Compound; Symmetry; Theory; Remark; Result
Sc2AlN3; Pmmn; r2SCAN; -; "m_h* (harmonic average over directions) 0.410 mₑ; modulus of rigidity (Hill average) 160.6 GPa; isotropic Young's modulus in the Voigt–Reuss–Hill (VRH) scheme 389.8 GPa; Poisson's ratio ν_H in the Hill approximation 0.214; longitudinal acoustic velocity (polycrystalline average) 10.23 km s⁻¹"
Na3LiBe2S4; Cm; optB88-vdW; doubtful; m_h* (harmonic average over directions) 2.156 mₑ
KN3; R-3m; r2SCAN; -; m_h* (harmonic average over directions) 2.337 mₑ
Ag2In2Te3Se; C2; r2SCAN; -; "m_h* (harmonic average over directions) 0.155 mₑ; highest Γ-point phonon frequency of the simulation cell 190.9 cm^-1; ΔH_mix relative to AgInTe2 (I-42d) and AgInSe2 (I-42d) 6.427 meV per atom"
Na4TlI5; Immm; r²SCAN+D4; -; m_h* (harmonic average over directions) 0.653 mₑ
Mg3Zn2Se2Te3; R3m; TM; -; m_h* (harmonic average over directions) 0.344 mₑ
Mg4STe3; Cm; PBEsol; -; "m_h* (harmonic average over directions) 0.452 mₑ; modulus of rigidity (Hill average) 12.87 GPa; isotropic Young's modulus in the Voigt–Reuss–Hill (VRH) scheme 34.86 GPa; Poisson's ratio ν_H in the Hill approximation 0.355; longitudinal acoustic velocity (polycrystalline average) 4.034 km s⁻¹"
KTl2NbSe4; I-42m; rMGGAC; -; m_h* (harmonic average over directions) 0.575 mₑ
GaAl2PSb2; Imm2; TM; -; m_h* (harmonic average over directions) 0.196 mₑ
Li4AgBr5; R3m; TASK; -; m_h* (harmonic average over directions) 1.619 mₑ
BaSrF4; P4/mmm; MS1; doubtful; m_h* (harmonic average over directions) 3.172 mₑ
Ca3PIBr2; P4/mmm; r2SCAN; -; m_h* (harmonic average over directions) 0.428 mₑ
Ag2MgGeS2Se2; Fmm2; MVS; doubtful; m_h* (harmonic average over directions) 0.886 mₑ
K2InBiBr6; R3; r2SCAN; -; m_h* (harmonic average over directions) 0.337 mₑ
Ca3BSbO3; P63/mmc; r2SCAN; -; m_h* (harmonic average over directions) 0.669 mₑ
HfZr2O6; P-31m; TASK; -; m_h* (harmonic average over directions) 1.164 mₑ